SiH3 on the bare molybdenum (110) surface, coverage 0.89 per nm², intact
functional: r²SCAN+rVV10
remark: at best metastable, as a reacted form is lower in r2SCAN+rVV10
shortest bond from adsorbate Si to surface Mo: 2.52 Å
shortest bond from adsorbate H to surface Mo: 1.84 Å
largest change in Si-H bond length on adsorption: 0.229 Å